Formula  Symmetry  Case  Functional  Remark  net spin moment [Bohr magnetons per atom]  experiment
LuNi5  P6/mmm  -  DFT (r2SCAN)  -  0.3  -
MnFeB8  P2/m, No. 10  +1.5% shear strain between [100] and [010]  DFT (PBE)  -  0.0  -
RbK2CrF6  Fm-3m, No. 225  -  DFT (r2SCAN)  -  0.3  -
TiTaO4  P-4m2, No. 115  on the lattice of YTaO4  DFT (PBE)  -  0.2  -
CoPtPdNi  Pm, No. 6  -  DFT (PBE)  -  0.8  -
Fe3Rh  Fm-3m, No. 225  -  WC  -  2.2  Fe0.75Rh0.25 (alloy): saturation moment per atom 2.39 μB (0 K)
MnFe2PdB2  Cmm2  +3% biaxial strain in the (100) plane, other dimensions held  DFT (PBEsol)  -  0.9  -
Mo2RhCoAl4  R-3m, No. 166  at 12 GPa  DFT (PBE)  doubtful  0.3  -